Formula; Symmetry; measured; Theory; Result
Ce4 H7 N7; Pm, monoclinic; -; PBEsol; density 5.75 g/cm³
Rb2ScAlGe2; P-4m2; -; r2SCAN; "density 3.68 g/cm³; energy above competing phases -3 meV/atom; cohesive energy 3.24 eV/atom"
Bi1 F7 Hg2; Cm, monoclinic; -; r2SCAN; "density 9.12 g/cm³; energy above competing phases 53 meV/atom; cohesive energy 2.90 eV/atom"
Li2Mg2AlP3; Imm2; -; r2SCAN; "density 2.03 g/cm³; energy above competing phases 27 meV/atom; cohesive energy 3.38 eV/atom"
Ag1 Lu1 Te2; P3m1, trigonal; density = 8.06 g/cm³ (trigonal, CuScS2 type, X-ray); r2SCAN+rVV10; "density 7.31 g/cm³; energy above competing phases 39 meV/atom; cohesive energy 4.13 eV/atom"
Al3 As3 Be2 I4; P-421m, tetragonal; -; r2SCAN+rVV10; "density 4.23 g/cm³; energy above competing phases 24 meV/atom; cohesive energy 3.44 eV/atom"
Cd1 Dy5 Pd2; I4/mcm, tetragonal; -; r2SCAN; "density 9.29 g/cm³; energy above competing phases 37 meV/atom; states at Fermi level 0.94 per eV per atom"
LiBa2IrP; P63/mmc; -; PBE; "density 5.95 g/cm³; energy above competing phases 327 meV/atom; cohesive energy 3.54 eV/atom; states at Fermi level 1.14 per eV per atom"
half-Heusler YPdBi; F-43m, cubic; -; r2SCAN; "density 8.98 g/cm³; energy above competing phases -144 meV/atom; cohesive energy 4.55 eV/atom"
C2 Eu1 Ru2; Fddd, orthorhombic; -; r2SCAN; "density 9.10 g/cm³; energy above competing phases -2 meV/atom; cohesive energy 6.14 eV/atom; states at Fermi level 0.36 per eV per atom"
NaCa2YO4; I4/mmm; -; r2SCAN; "density 3.92 g/cm³; cohesive energy 5.72 eV/atom"
Ir2 Sb2 Th1 Zr1; I-42d, tetragonal; -; r2SCAN+D4; "density 11.37 g/cm³; energy above competing phases 42 meV/atom"
Al1 Co2 Si2; P-3m1, trigonal; -; BEEF-vdW; "density 5.38 g/cm³; states at Fermi level 0.30 per eV per atom"
alpha-VIr; Cmmm; -; r2SCAN+rVV10; "density 15.00 g/cm³; energy above competing phases -44 meV/atom; cohesive energy 6.86 eV/atom; states at Fermi level 0.45 per eV per atom"
Ba2 Cu1 Ga3 La2; Pmm2, orthorhombic; -; r2SCAN+rVV10; "density 5.82 g/cm³; energy above competing phases 81 meV/atom; cohesive energy 3.68 eV/atom; states at Fermi level 0.51 per eV per atom"
C1 Re2 Si1 Th1; Cmcm, orthorhombic; -; r2SCAN; "density 13.21 g/cm³; energy above competing phases -29 meV/atom; cohesive energy 7.12 eV/atom; states at Fermi level 0.51 per eV per atom"
Br1 Nb1 S1; I-4m2, tetragonal; -; r2SCAN; "density 4.94 g/cm³; cohesive energy 4.80 eV/atom"
Co2 S1; Fm-3m, cubic; -; PBE; "density 7.34 g/cm³; energy above competing phases 148 meV/atom; cohesive energy 4.56 eV/atom; states at Fermi level 0.95 per eV per atom"
α-ZnCl2; -; density = 2.91 g/cm³ (α); rev-vdW-DF2; "density 3.07 g/cm³; energy above competing phases -665 meV/atom"
Cd2 O4 Si1; Fddd, orthorhombic; -; r2SCAN; "density 6.01 g/cm³; energy above competing phases -13 meV/atom; cohesive energy 4.67 eV/atom"
Rh3 Th7; P63mc, hexagonal; density = 11.71 g/cm³ (D10_2, X-ray diffraction); r2SCAN; "density 11.77 g/cm³; energy above competing phases -9 meV/atom; cohesive energy 6.40 eV/atom; states at Fermi level 1.04 per eV per atom"
alpha-TaO(PO4); -; -; r2SCAN; "density 5.84 g/cm³; energy above competing phases 20 meV/atom; cohesive energy 6.44 eV/atom"
ordered W0.5Mo0.5B3; R3m, rhombohedral; -; r2SCAN; "density 7.83 g/cm³; energy above competing phases -2 meV/atom; cohesive energy 6.67 eV/atom; states at Fermi level 0.10 per eV per atom"
SrSn3S4; P21; -; r2SCAN+rVV10; "density 4.71 g/cm³; cohesive energy 4.09 eV/atom"
Ag1 Te2 Y1; P3m1, trigonal; density = 6.6 g/cm³ (trigonal, CuScS2 type, X-ray); r2SCAN; "density 5.87 g/cm³; energy above competing phases 20 meV/atom; cohesive energy 3.96 eV/atom"
Ag1 Te1; Fm-3m, cubic; Ag1 Te1 (empressite, Pnma): density = 7.61 g/cm³ (calculated from cell, X-ray); r2SCAN; "density 7.92 g/cm³; energy above competing phases 55 meV/atom; cohesive energy 2.59 eV/atom; states at Fermi level 0.52 per eV per atom"
PrNiGe; P4/nmm; -; r2SCAN; "density 7.43 g/cm³; states at Fermi level 0.814 per eV per atom"
sulvanite Cu3NbSe4; P-43m, cubic; -; r2SCAN+rVV10; "density 5.63 g/cm³; energy above competing phases -72 meV/atom; cohesive energy 4.32 eV/atom"
phenakite (Be2SiO4); -; density = 2.96 g/cm³ (phenacite, 298 K, X-ray diffraction); PBEsol; density 2.95 g/cm³
B1 Se1; P63mc, hexagonal; -; r2SCAN+rVV10; "density 4.57 g/cm³; cohesive energy 4.73 eV/atom"
Ho1 In2 Ni1; Cmcm, orthorhombic; -; r2SCAN; "density 9.26 g/cm³; energy above competing phases -19 meV/atom; states at Fermi level 0.40 per eV per atom"
Ba3 Cd1 Nd8 O20 Pd4; I4, tetragonal; -; r2SCAN; "density 7.46 g/cm³; energy above competing phases 53 meV/atom"